Calculated properties

Within DFT-HSE06, monoclinic magnesium pyrovanadate (Mg₂V₂O₇) in C2/m (ε_biax = -1.5% in the (100) plane) is found to have a calculated minimum direct energy gap of 4.335 eV.